Computed values

* Co in No. 225, isolated 0.49 nm thick (110) slab, 4 atomic layers: RPBE on rescaled PBEsol geometries highest atom-resolved magnetic moment 1.84 Bohr magnetons, lowest signed atom-resolved magnetic moment (positive along the largest moment) 1.67 Bohr magnetons, summed site magnetic moments Σm_i per 4-atom cell 7.02 Bohr magnetons
* RuAl in Pm-3m, free-standing 0.81 nm diameter [111] nanowire, 20 atoms per repeat, as Al10Ru10: DFT-r2SCAN (remark: magnetic here, unlike the bulk, perhaps spuriously; functionals differ widely on its moments; another spin state competes) highest atom-resolved magnetic moment 0.58 Bohr magnetons, lowest signed atom-resolved magnetic moment (positive along the largest moment) -0.57 Bohr magnetons, summed site magnetic moments Σm_i per 20-atom cell 0.51 Bohr magnetons